When substitutional P on Ge site 3 (5 Ti, 1 Ge and 1 Si neighbors) in the amorphous Ti0.50(Si,Ge)0.50 contact film on Si0.5Ge0.5 (sample 13) is calculated with r²SCAN, the volume change on adding the dopant is -3.66 Å3, the E_res after dopant removal is 0.00086 eV and the absolute residual volume change after dopant removal is 0.094 Å3.

We ran r²SCAN on a-Ti0.33Si0.67/Si interface model 4 with B_Si in plane 5 (site 2, 4 Si in the first shell) and found that its volume change on adding the dopant is -9.81 Å3, its E_res after dopant removal is 0.0017 eV and its absolute residual volume change after dopant removal is 0.084 Å3.